Calculated properties

| Formula | Space group | Theory | ρ [g cm⁻³] | Decomposition energy (negative if stable) [meV/atom] | Cohesive energy per atom [eV atom⁻¹] |
|---|---|---|---|---|---|
| Tl2Hg3Te4 | C2/c | PBE | 7.91 | 14 | 1.78 |